amorphous oxide with a metal composition of In:Ga:Zn = 1:1:4, O atom (neighbours Zn at 1.93 Å (which has 4 O), Zn at 1.98 Å (5 O), Zn at 1.99 Å (4 O), Zn at 2.10 Å (5 O)), melt-quench model no. 5, without defects, 1 eV smearing, energy calibration from the experimental ZnO peak position by r2SCAN with half a core hole (remark: such values missed their lab check; a learned potential made the glass) -> oxygen K-edge XAS onset (0.25 Mb cross-section threshold) 531.85 eV, intensity-weighted mean energy of the O K-edge absorption (528–548 eV) 538.65 eV, oxygen K-edge absorption peak energy (1st of 3 peaks) 534.7 eV, O K-edge photoabsorption peak location (no. 2 of 3) 537.9 eV, O K-edge absorption peak energy (3rd of 3 peaks) 540.1 eV
hydrogen interstitial (H_i) in a-In-Ga-Zn-O with In:Ga:Zn = 4:2:3, 168-atom model no. 5 by r2SCAN + transition-state theory (remark: a learned potential made the glass; not checked against measurements) -> ratio of proton to deuteron diffusivity at 100 °C 3.5, ratio of proton to deuteron diffusivity at 200 °C 2.4, ratio of proton to deuteron diffusivity at 300 °C 1.9
aqueous-phase scission of the tungsten–oxygen bond in WO2(OH)-OWO2OH (a molecular model for WO3) by the F⁻ ion, explicit solvation by 3 further H2O, 1 mol dm⁻³ etchant, mechanism in which the metal first coordinates the new ligand by PBE0-D3(BJ)/SMD//B3LYP-D4 (remark: this method missed its lab check; rough, as its top isn't a saddle; the metal has fewer neighbors than in many solids, so may react far more easily than its film; the metal may hold too few waters; ωB97M-V's barriers on metals are below measured ones; forms with a further bridge, which can be much lower, were left out) -> Gibbs free energy of activation ΔG‡ at 25 °C for the greatest climb from the reactants or any previously reached minimum 45.4 kJ mol⁻¹, log10 k (Eyring, per bond, k in s⁻¹, 25 °C, 1 M etchant) 4.8
Mo (Im-3m), Ru_Mo-H_i pair, 108-atom host supercell by DFT-r2SCAN (remark: not checked against measurements) -> binding energy of the lowest-energy configuration found (positive = attractive) 0.107 eV